Calculated properties

optB88-vdW predicts that Hf3STe2Se3 (space group P1) (remark: doubtful: it includes the strain energy of another functional's geometry) has an alloy formation enthalpy from the R3 parent compounds Hf3SSe5 and Hf3STe5 of 6.652 meV atom⁻¹.